DFT results

SrAs2S4 (Cc, No. 9) / r²SCAN+rVV10 / hole mass (at 10° from a) 0.50 m_e / hole mass (at 10° from the normal to the ab plane) 1.4 m_e / hole mass (along b) 19 m_e